Computed values

Within r2SCAN+rVV10, Cd4S4HCl [P21/m, no. 11] is found to have an enthalpy of formation of -0.77 eV per atom.